Computed values

LAK on r²SCAN geometries gives an O atom (bonded to 1 Ga and 2 Zn; 3.14 Å from the defect) at interstitial H (charge +1; as a hydroxyl; nearest metals Ga at 2.4 Å, Ga at 2.6 Å, Ga at 2.8 Å, In at 3.1 Å and Zn at 3.1 Å) in a-In–Ga–Zn–O with cation ratio In:Ga:Zn = 2:1:1 (remark: such values missed their lab check; a learned potential made the glass) a quadrupole coupling C_Q of ¹⁷O of 4.84 MHz.
harmonic transition-state theory on rev-vdW-DF2 predicts that the reaction Rh(CH3)(PF3)2* + H* → Rh(PF3)2* + CH4* on Rh(100) (remark: this method missed its lab check on barriers; a ligand is bound by another atom than usual; the barrier may be far too high, as the path may not begin at the reactant's lowest pose) has a log10 of the backward rate constant in s⁻¹ (300 °C, per site at unit coverages) of 5.5.
HISS gives an aluminum interstitial (Alᵢ) in α-aluminium oxide in R3̄c, rhombohedral (μ_tot(q = 0) = 1 μB, μ_tot(q = -1) = 0 μB, q = -1 in a metastable atomic configuration) a mass-weighted displacement ΔQ between the charge states (0/-1) of 2.19 amu^½ Å and a largest displacement of an atom between the charge states (0/-1) of 0.24 Å.
r²SCAN ΔSCF on r²SCAN+rVV10 geometries predicts that a C atom (in C5H3F6O2; bonded to 2 C and O) of reacted hexafluoroacetylacetone (enol) (turned into C5H3F6O2 (with H from the slab, on Si)) on fully H-covered Si(110) (one terminal H per top Si) (θ = 0.80 nm⁻²) (remark: its lab check passed, but had no case like this; other products may be lower; less sure, as electrons probably drifted into a level that the hole pulls down) has a core-level C 1s binding energy (from the vacuum level of the adsorbate-free surface, calibrated to one measured line) of 291.80 eV.